Computed values

Crystal, Case, Theory, Remark, Fermi level above the conduction band edge (undoped host with as many electrons in rigid bands) [eV], Density of states at the Fermi level (undoped host with as many electrons in rigid bands) [per eV per cm³]
SnO2 (P42/mnm) with As on 6.25% of the Sn sites (1.7×10²¹ cm⁻³), "periodic array of neutral dopants, at the undoped r2SCAN lattice, no spin-orbit coupling", TASK on r2SCAN geometries, not checked against measurements, 1.494, 2.3e+21